Q: What does harmonic transition-state theory on optB88-vdW//rev-vdW-DF2 give for the reaction NH3* + O* → NH2* + OH* on Si-terminated tetragonal MoSi2(112) (remark: the same calculation in rev-vdW-DF2 missed its lab check on barriers; the surface itself rearranges; the barrier may be too low, as DFT didn't follow the whole path)?
A: The base-10 logarithm of the per-site reverse rate constant in s⁻¹ at 300 °C and unit coverages is 5.2.

Task: estimate the r²SCAN result for As in an interstitial position in 3C-silicon carbide in F-43m (charge +1, 2 unpaired electrons).
Answer: minimum principal value of the onsite force-constant tensor Φii of the arsenic atom 20.8 eV/Å², intermediate principal on-site spring constant k_mid of arsenic 26.3 eV/Å² and largest eigenvalue of the on-site force-constant matrix of As 28.0 eV/Å²